Computed values

Task: estimate the r²SCAN result for Fe₂NiRu₆Sc₃ (R3̄m).
Answer: density of states within about 0.4 eV of the Fermi energy 0.996 states/eV per atom, spin polarisation of the electronic states near the Fermi level -25.48 % and largest on-site spin moment 2.834 μ_B

Q: What does Stillinger-Weber (force field) give for Cd₂Hg₂SeTe₃ (P3m1)?
A: The atomic volume is 32.4 A^3/atom.

Task: estimate the r²SCAN result for gallium orthovanadate (Pnc2).
Answer: Debye temperature ΘD from the average sound velocity 603.5 K

Task: estimate the r²SCAN result for TiNbNi2Al4 (Pmm2).
Answer: density of states within about 0.2 eV of the Fermi energy 0.604 states/eV per atom

Q: What does r²SCAN give for S₆Te₂VW₃ (Imm2) (remark: doubtful: it includes the strain energy of another functional's geometry)?
A: The enthalpy of formation is -0.71 eV per atom.

Task: estimate the LDA result for strontium superoxide (C2/c).
Answer: density of states within about 0.2 eV of the Fermi energy 0.991 states/eV per atom

Task: estimate the HSE06 result for Pt₂Se₈SnTa (P2/m).
Answer: density of states within about 0.4 eV of the Fermi energy 0.199 states/eV per atom

Q: What does PBEsol give for Pb2ZrO6 (P-3m1) (on the lattice of Ce2ZrO6)?
A: The mean nearest-neighbour distance is 2.255 Å and the ⟨d⟩ from the Pb site to its 8 NNs is 2.313 Å.

Q: What does PBEsol give for Na2Cd2GeSn (P-6m2) (on the lattice of Na2Zn2GeSn)?
A: The density of states within about 0.2 eV of the Fermi energy is 0.301 states/eV per atom.

Q: What does r2SCAN+rVV10 give for Hf2S2SeTe (Pm)?
A: The mean distance between the Hf site and its first-shell neighbors is 2.635 Å.

Q: What does r²SCAN give for SnCd3SSe3 (I4mm)?
A: The density of states within about 0.2 eV of the Fermi energy is 0.125 states/eV per atom.

Task: estimate the DSH result for BGeLiS₄ (I4̄).
Answer: calculated direct band gap 4.672 eV

Q: What does PET-MAD-S 1.6 (machine-learned potential) give for Hg₄Se₅TeZn₂ (P3m1)?
A: The bulk elastic modulus is 48 GPa.

Q: What does HSE06 give for zirconium tin carbide MAX phase (P6₃/mmc)?
A: The elastic stiffness constant C33 is 259.9 GPa, the elastic stiffness constant C44 is 103.0 GPa, the Voigt-Reuss-Hill Poisson ratio ν_VRH is 0.233, the polycrystalline longitudinal elastic wave velocity vl is 6.015 km s⁻¹, the aggregate shear-wave velocity VS is 3.548 km s⁻¹ and the Debye temperature ΘD from the average sound velocity is 447.9 K.

Task: estimate the r2SCAN+rVV10 result for Cl₄F₂SnTl₂ (C2/m).
Answer: CBM effective mass 0.79 m_0

Task: estimate the PBE0 result for C₃H₂₀N₄S₁₀ (Fmm2) (P = 1 GPa).
Answer: calculated direct band gap 3.231 eV

Task: estimate the PET-OMAD-S (machine-learned potential) result for La3Ru2Ge3 (C2/m).
Answer: atomic volume 22.6 A^3/atom

Task: estimate the HSE06 result for Ag₂PSbSr₂ (P6̄m2) (under biaxial strain of +3% in the (101̄0) plane).
Answer: atomic volume 27.3 A^3/atom

Task: estimate the r²SCAN result for Cu₆TaTi₂ (P6/mmm) (P = 6 GPa).
Answer: density of states within about 0.2 eV of the Fermi energy 0.447 states/eV per atom

Q: What does GW (G₀W₀@HSE06) give for Pt₂Se₆Zr (C2/m) (under biaxial strain of -1.2% in the (001) plane)?
A: The calculated direct band gap is 1.326 eV.

Q: What does r²SCAN give for Al2Zr2TeSe (P4mm) (+2% biaxial strain in the (110) plane)?
A: The atomic volume is 22.2 A^3/atom.

Q: What does HSE06 give for Cu₂GeS₄Sr (P3₂21) (uniaxially strained by +4.5% along [112̄0])?
A: The calculated Eg is 2.40 eV.
In experiments on unstrained Cu2GeS4Sr (trigonal), the band gap is 2.8 eV.

Task: estimate the EAM (force field) result for CuNi₂ (P3̄m1).
Answer: atomic volume 11.2 A^3/atom

Q: What does PET-OMAD-S (machine-learned potential) give for ScBiTe (P4/nmm)?
A: The elastic stiffness constant C44 is 19.57 GPa, the Voigt-Reuss-Hill Poisson ratio ν_VRH is 0.299, the polycrystalline longitudinal elastic wave velocity vl is 3.559 km s⁻¹, the aggregate shear-wave velocity VS is 1.905 km s⁻¹ and the Debye temperature ΘD from the average sound velocity is 212.8 K.